DFT results

MACE-MPA-0 (machine-learned potential) gives Ba2 N3 P1 Ti2 (Imma) a volume of 18.6 Å³ per atom.
DFT-PBEsol predicts that substitutional Co on the Mn site in Cu1 Mn2 S4 (I4₁/amd) (substituted fraction x = 1/8) has a substitution energy of 0.44 eV.
DFT (LDA) predicts that CdHg3STe3 (Amm2) has a theoretical band gap of 0.00 eV.
r2SCAN+rVV10 predicts that Bi2 Co2 Sc1 Ta1 (Pmn2₁) (remark: doubtful) has a hole mass (harmonic mean over directions) of 0.633 m_e.
DFT-PBEsol gives substitutional Mo on the vanadium site in Al1 Fe4 Si2 V1 (R-3m) (substituted fraction x = 1/4) a substitution energy of 1.71 eV.
DFT-r2SCAN predicts that a (010) slab of Br3 Ca1 In1 (~14 Å thick, outermost In replaced by Li) has an ionization potential of 6.30 eV.
r2SCAN+D3(BJ) predicts that substitutional Re on the Ti site in S3 Ti1 (P2₁/m) (substituted fraction x = 1/8) has a lattice constant a of 4.951 Å, a lattice constant b of 3.361 Å, a lattice constant c of 8.866 Å and a mean distance from the doped site to its 8 nearest neighbours of 2.470 Å.
r2SCAN+rVV10 predicts that substitutional Pb on the Ga site in Al2 Ga1 N4 Y1 (Pm) (substituted fraction x = 1/4) has a substitution energy of 3.90 eV.